* Ta2MoO6 (C2/m), (110) surface, ending in O over O and Ta, from the bulk band edges: DFT-r2SCAN electron affinity 3.6 eV
* TaIr(001) (No. 51), outermost layer Ta, subsurface 2 Ir: DFT-r2SCAN work function 4.5 eV
* ScGa2(001) (No. 65), outermost layer half a layer of Ga, subsurface Sc2Ga: DFT-r2SCAN surface formation energy 1.4 J m-2
* Ge2SbTe4(001) (No. 12), outermost layer Te, subsurface Sb: r²SCAN+rVV10 work function 5.1 eV
* La4V5Si4O22 (No. 12): DFT-r2SCAN Js 0.14 T, spin polarization ratio at the Fermi level 49 %
* ThMg2 (Fd-3m), (100) surface, ending in half a plane of Mg over Th: DFT-r2SCAN shift of the outer Mg atoms toward the vacuum, relative to the slab midplane -0.05 Å
* Rb4Th2(P2Se6)3 (P-1), Th vacancy, site 2i at 0.19 0.78 0.28, in the growth that favours it most: r²SCAN+rVV10 with HSE06 band edges (remark: further charges may be stable) E_f(q = 0, EF = E_VBM) 1.09 eV, E_f(q = -1, EF = E_VBM) 2.11 eV, E_f(q = -2, EF = E_VBM) 3.22 eV
* Ca(OH)Cl (P63mc), interstitial H, in the growth that favours it most: r²SCAN with HSE06 band edges E_f(q = +1, EF = E_VBM) -1.50 eV, E_f(q = 0, EF = E_VBM) 3.03 eV, E_f(q = -1, EF = E_VBM) 6.59 eV
* SrAg2Si2(001) (No. 139), outermost layer half a layer of Ag, subsurface Si: DFT-r2SCAN work function 4.0 eV
* BaNb2O3(PO4)2(01-114) (No. 167), outermost layer O, subsurface half a layer of O and O, from the bulk band edges: DFT-r2SCAN VBM depth below vacuum 8.3 eV
* CaPtIn2 (Cmcm), (010) surface, ending in Ca over 2 In: DFT-r2SCAN work function 3.0 eV
* CaPtP (No. 26): DFT-r2SCAN formation energy from the elements -1.3 eV per atom